compound	space group	case	theory	remark	result	measured
tetragonal Ga4Pd3IrY2	P-4m2, tetragonal	Si-on-Ga substitution (site 2 of 3), site fraction 1/12	HSE	-	electronic density of states near the Fermi level (within about 0.4 eV) 0.428 states/eV per atom	-
Au5Cu	Amm2	(010) surface, 5.7 Å film	GGA-PBEsol	-	electronic density of states near the Fermi level (within about 0.2 eV) 0.291 states/eV per atom	-
orthorhombic NbTaHf2Ge2	Immm, orthorhombic	(001)-oriented surface, 14.7 Å thick film	rev-vdW-DF2	-	work function 3.52 eV	-
monoclinic Al2Si2O7	P2_1/c, monoclinic	(010)-oriented surface, 4.7 Å thick film	N12-SX	-	IP 8.58 eV	-
Bi2Sb2S3Se3	-	Si-on-Sb substitution (6-fold site) in a sheet, site fraction 1/12	GGA-PBEsol	-	highest spin magnetic moment among all atomic sites 0.039 μB	-
tetragonal In2Hg2Sr	I4/mmm, tetragonal	Sn-on-In substitution, site fraction 1/10	r²SCAN	-	lattice parameter a 4.591 angstrom; length of lattice vector c 12.97 angstrom; ⟨dNN⟩ (dopant site, 8-fold coordination) 3.127 angstrom; per-atom volume change ΔV/V0 -0.006 %	-
hexagonal AlSc4N3	P6_3/mmc, hexagonal	-	HSE12s	-	elastic tensor component C33 312.9 GPa; elastic tensor component C44 109.9 GPa; νH 0.191	-
hexagonal RhLaGe	P6_3/mmc, hexagonal	-	MACE-MPA-0 (machine-learned potential)	-	bulk modulus B 77 GPa	-
AlTi2C MAX phase	P6_3/mmc, hexagonal	Zn-on-Ti substitution, site fraction 1/16	HSE	-	electronic density of states near the Fermi level (within about 0.4 eV) 0.314 states/eV per atom	-
monoclinic SbGaS2Te	Cc, monoclinic	(010)-oriented surface, 13.9 Å thick film	N12	-	theoretical E_gap 1.12 eV	-
stishovite (SiO2)	P4_2/mnm, tetragonal	(100)-oriented surface, 4.2 Å thick film	HSE06@PBE	-	IP 10.24 eV	SiO2 (amorphous): ionisation energy = 9.4 eV
monoclinic Al2CoPt3Pd3	Cm, monoclinic	-	EAM (force field)	doubtful: it relaxed to a cell whose proportions differ from the given one's by over 8%	GH 61.47 GPa; Young's modulus (Voigt–Reuss–Hill average) 168.3 GPa; maximum zone-centre vibrational frequency of the computational cell 302.9 cm-1; νH 0.369; polycrystalline longitudinal sound velocity 4.789 km s⁻¹; S-wave velocity of the polycrystalline material 2.180 km s⁻¹	-
Hf3Si2	P4/mbm	Pt substituting for Si, 1 in 12	r²SCAN	-	electronic density of states near the Fermi level (within about 0.4 eV) 0.651 states/eV per atom	-
rhombohedral DyNaSe2	R-3m, rhombohedral	(11-20)-oriented surface, 4.1 Å thick film	PBEsol+SOC	-	electron affinity χ 4.83 eV	-
trigonal TaSi2	P3_212, trigonal	W-on-Si substitution, site fraction 1/18	r²SCAN	-	electronic density of states near the Fermi level (within about 0.4 eV) 0.317 states/eV per atom	-
orthorhombic SiGe	Pmma, orthorhombic	(001)-oriented surface, d_slab = 16.6 Å, hydrogen termination	HSE	-	nucleus-to-nucleus film thickness excluding hydrogen atoms 15.13 angstrom; shortest distance between non-H atoms 2.374 angstrom	-
trigonal Nb2ZrSnS8	P3m1, trigonal	neutral S vacancy (site 3 of 8), supercell of 48 atoms	HLE17	-	electronic density of states near the Fermi level (within about 0.4 eV) 0.477 states/eV per atom	-
triclinic Ag3CsBr6	P1, triclinic	neutral Ag vacancy (6-fold site), supercell of 30 atoms	r2SCAN+D3(BJ)-ATM	doubtful: the moment doesn't fit the electron count, so bands are partly filled on this k-mesh	total magnetization of the cell 0.719 μB; highest spin magnetic moment among all atomic sites 0.107 μB	-
CdI2	P-3m1	sheet, 2 layers	rVV10	-	reciprocal of the direction-averaged inverse hole effective mass 0.635 m_e	-
monoclinic HgMnCa4O6	C2/m, monoclinic	-	r2SCAN50	-	highest spin magnetic moment among all atomic sites 4.645 μB	-
orthorhombic Pd4BaB	Pnma, orthorhombic	Pt-on-Pd substitution (11-fold site), site fraction 1/16	PET-OMat-S (machine-learned potential)	-	substitutional energy -0.16 eV	-
HgZn3S4	P-43m	Ag substituting for Hg, 1 in 4	r2SCAN+D3(BJ)-ATM+SOC	-	theoretical widest band gap in the vicinity of the Fermi level 1.796 eV; theoretical energy separation between the highest filled and lowest empty states 0.000 eV	-
Ru3Ga2Al	-	(010) film, about 13 Å thick ({110} on the underlying cubic axes), with Si for the outermost Ga	r²SCAN	-	work function 4.75 eV	-
tetragonal CoFeTi2Sb2	I-42d, tetragonal	(110)-oriented surface, 4.1 Å thick film	r²SCAN	doubtful: it includes the strain energy of another functional's geometry	surface energy 1.65 J/m^2	-